Calculated properties

At the HSE06 on r²SCAN geometries level, ZnTe (F-43m) with a substitutional antimony concentration of 1.1×10²¹ cm⁻³ (6.25% of the tellurium sublattice) (ordered doping with neutral centers, lattice parameters constrained to undoped r2SCAN+rVV10 values, excluding spin-orbit coupling) (remark: not checked against measurements) shows a Sb p level center in the VB relative to the VBM of -0.77 eV, a bottom of the Sb p level in the valence band (above the valence band edge) of -0.77 eV, a top of the antimony p level in the valence band, referenced to the valence band top of -0.77 eV, a Sb p level filling (valence band) of 100 % and a share on Sb of the Sb p level in the valence band of 34 %.
At the r²SCAN+rVV10 level, the reaction O-SiCl3* + H2O2 → O-SiCl2(OOH)* + HCl (co-reactant's ligand exchange; following O-H* + SiCl4 → O-SiCl3* + HCl; the grafted Si is bonded to one O of the surface) on (101) face of α-cristobalite (SiO2) bearing 4.9 single silanols (≡Si–OH) per square nanometre (slab area 1.63 nm² per cell) shows a lower bound on the imaginary frequency of the transition state of 291 cm-1.